First-principles data

compound & symmetry & method & result \\
\hline
Zr6FeAu2 & P-62m & r²SCAN & absolute local spin moment on Fe including SOC 0.86 μ_B; total spin magnetic moment with spin-orbit coupling 0.03 μB per formula unit \\
K4U3NpO12 & Im-3m & r²SCAN+U & absolute local spin moment on U including SOC 0.86 μ_B; absolute local spin moment on Np including SOC 1.74 μ_B \\
Tl2Ba3SrCu2HgO10 & I4mm & r²SCAN+U & absolute local spin moment on Cu including SOC 0.56 μ_B \\
Li2PbPuS4 & P2/m & r²SCAN & absolute local spin moment on Pu including SOC 3.88 μ_B \\
Ti4ZnSn & C2/m & r²SCAN & absolute local spin moment on Ti including SOC 0.30 μ_B \\
VO2Te & C2/m & r²SCAN+U & absolute local spin moment on V including SOC 1.81 μ_B; total spin magnetic moment with spin-orbit coupling 2.34 μB per formula unit \\
Mn2AuN & P63/mmc & r²SCAN & absolute local spin moment on Mn including SOC 3.42 μ_B \\
Ca2PbFeCl8 & P2/m & r²SCAN+U+rVV10 & absolute local spin moment on Fe including SOC 3.63 μ_B \\
TaCoRhGa & F-43m & r²SCAN & absolute local spin moment on Co including SOC 1.63 μ_B; absolute local spin moment on Rh including SOC 0.33 μ_B; total spin magnetic moment with spin-orbit coupling 1.99 μB per formula unit \\
Np2O2Se & P-3m1 & r²SCAN & absolute local spin moment on Np including SOC 3.15 μ_B \\
YbMnGe & P-62m & r²SCAN & absolute local spin moment on Yb including SOC 0.18 μ_B; absolute local spin moment on Mn including SOC 3.95 μ_B \\
Sr2PuVO6 & P21/c & r²SCAN+U & absolute local spin moment on Pu including SOC 3.33 μ_B; absolute local spin moment on V including SOC 0.84 μ_B; total spin magnetic moment with spin-orbit coupling 4.84 μB per formula unit \\